Simulation summary

r²SCAN predicts that the (1 1 0) surface of MgY5Sc4 (#123) (thickness t = 4.9 Å) has a near-Fermi-level density of states (DOS, window half-width ≈ 0.2 eV) of 2.410 states/eV per atom.

r²SCAN predicts that the (1 1 0) surface of BaSrMgIn (#216) (thickness t = 11.7 Å) has a near-Fermi-level density of states (DOS, window half-width ≈ 0.2 eV) of 0.617 states/eV per atom.

r2SCAN+D3(BJ)-ATM predicts that the (1 1 0) surface of CaSc4Pd5 (#123) (thickness t = 9.4 Å) has a near-Fermi-level density of states (DOS, window half-width ≈ 0.2 eV) of 0.590 states/eV per atom.

r²SCAN gives the (1 0 1) surface of TaNb2Si2 (#127) (thickness t = 12.3 Å) a near-Fermi-level density of states (DOS, window half-width ≈ 0.2 eV) of 0.553 states/eV per atom.

HSE predicts that the (001) surface of Mg4Pt2Ga3 (C2/m) (10.9 Å film) (remark: doubtful) has a near-Fermi-level density of states (DOS, window half-width ≈ 0.2 eV) of 0.330 states/eV per atom.

HSE predicts that the (1 0 0) surface of Ti3Pd7 (#12) (thickness t = 6.9 Å) has a near-Fermi-level density of states (DOS, window half-width ≈ 0.2 eV) of 0.538 states/eV per atom.

r2SCAN+SOC predicts that the (0 1 0) surface of Zr5NbC6 (#12) (thickness t = 4.9 Å) has a near-Fermi-level density of states (DOS, window half-width ≈ 0.2 eV) of 0.432 states/eV per atom.

GGA-PBEsol predicts that the (0 1 0) surface of Mg8Au3Bi2 (#65) (thickness t = 21.9 Å) has a near-Fermi-level density of states (DOS, window half-width ≈ 0.2 eV) of 0.296 states/eV per atom.

rMS-RPBEl gives a (010) film of Ru2CuAl3 (~12 Å slab cut parallel to {110} of the cubic parent structure, with Co occupying the outermost Ru sites) a near-Fermi-level density of states (DOS, window half-width ≈ 0.2 eV) of 0.398 states/eV per atom, a spin polarization near EF of -19.82 % and a largest local spin magnetic moment μ_spin of 1.125 μ_B.

r2SCAN+SOC predicts that the (1 0 0) surface of PtPd6Au2 (#12) (thickness t = 8.3 Å) has a near-Fermi-level density of states (DOS, window half-width ≈ 0.2 eV) of 1.503 states/eV per atom.

GGA-PBEsol predicts that the (101) surface of Sr4IrAu (P4/mmm) (12.7 Å film) has a near-Fermi-level density of states (DOS, window half-width ≈ 0.2 eV) of 0.454 states/eV per atom.

DFT-LDA gives the (1 0 0) surface of NiS2 (nickel disulfide) (#58) (thickness t = 9.0 Å) a near-Fermi-level density of states (DOS, window half-width ≈ 0.2 eV) of 0.739 states/eV per atom.

GGA-PBEsol predicts that the (100) surface of Mn2FeCo (I4/mmm) (3.4 Å film) (remark: doubtful) has a near-Fermi-level density of states (DOS, window half-width ≈ 0.2 eV) of 1.336 states/eV per atom, a spin polarization near EF of -24.92 % and a largest local spin magnetic moment μ_spin of 3.423 μ_B.

r²SCAN predicts that the (11-20) surface of MnCu3Al6 (#156) (thickness t = 6.1 Å) (remark: doubtful) has a near-Fermi-level density of states (DOS, window half-width ≈ 0.2 eV) of 0.365 states/eV per atom and a spin polarization near EF of -39.01 %.

DFT-LDA predicts that the (1 0 0) surface of Ge2Si2C (#44) (thickness t = 7.1 Å) (remark: doubtful: the cells may differ in a second way, such as a distortion that only some of them made, so their differences needn't come from the stated change) has a near-Fermi-level density of states (DOS, window half-width ≈ 0.2 eV) of 0.242 states/eV per atom.

HSE03 gives the (0 0 1) surface of Nb2V2C3 (#12) (thickness t = 10.0 Å) a near-Fermi-level density of states (DOS, window half-width ≈ 0.2 eV) of 0.400 states/eV per atom.